First-principles data

Within SCAN, TiSiC2 in P3m1 is found to have a calculated smallest direct gap of 1.649 eV.
Within GGA-PBE, CsNaGeCl6 in F-43m (+0.8% (110) biaxial strain) is found to have a calculated smallest direct gap of 1.564 eV.
Within GW (G₀W₀@LDA), rutile titanium dioxide (+1% strain applied along the [001] axis) is found to have a calculated smallest direct gap of 3.239 eV. Experiment gives unstrained TiO2 (rutile, P42/mnm) a smallest direct gap of 3.2 eV.
Within r²SCAN, cuprite (cuprous oxide) is found to have a calculated smallest direct gap of 0.767 eV. Experiment gives it a band gap of 2.17 eV (300 K, direct).
Within GGA-PBEsol, Zn3Mg2O5 in Imm2 (-1.5% (001) biaxial strain) is found to have a calculated smallest direct gap of 1.507 eV. In experiments on Zn0.6Mg0.4O (alloy, wurtzite, P63mc), the optical gap is 4.35 eV (film, 298 K, direct-gap plot, excitonic edge, barrier layer, optical transmittance).
Within LDA (VWN), AuCl (gold(I) chloride) in P4_2/ncm is found to have a calculated smallest direct gap of 1.706 eV.
A sheet of GeAs2STe3 (on the lattice of GeSb2STe3) was studied in GGA-PBE (remark: doubtful: the gap is so narrow that the bands may be crossed or inverted), where its calculated smallest direct gap equals 0.198 eV.
Within GW (G₀W₀@PBE), YAl3N4 in P3m1 is found to have a calculated smallest direct gap of 3.641 eV.